{"compound": "theta-aluminum oxide", "space_group": "C2/m, #12", "system": "Mg_{Al}–Si_{Al} center, charge +1, spin 1/2, on the Al site with 4 O at a mean 1.77 Å and the Al site with 6 O at a mean 1.93 Å, about C1 symmetry, nucleus: Al with 4 O at 1.73 to 1.83 Å, 1.83 Å from the atom with the most spin", "method": "r2SCAN on HSE06 geometries", "remark": "HSE06, which gave the structure, may spread the hole too far; the isotropic part lacks core polarization", "isotropic ²⁷Al HFCC [MHz]": -19.8, "axial part b of the aluminum-27 hyperfine interaction (A∥ = A_iso + 2b) [MHz]": 0.69}
{"compound": "w-aluminum nitride", "system": "Os_{Al}, charge -1, spin 1, about C3v symmetry, nucleus: Al with 4 N at 1.87 to 1.93 Å, 3.27 Å from the atom with the most spin, mean of 3 alike", "method": "PBEsol on HSE06 geometries", "remark": "the isotropic part lacks core polarization", "isotropic ²⁷Al HFCC [MHz]": 6.07, "axial part b of the aluminum-27 hyperfine interaction (A∥ = A_iso + 2b) [MHz]": 0.45}